1. Ba2Y2Ni4Ir3H2 (C2/m): r2SCAN meta-GGA (remark: the magnetic order is undecided) magnetic moment 0.0 μB per atom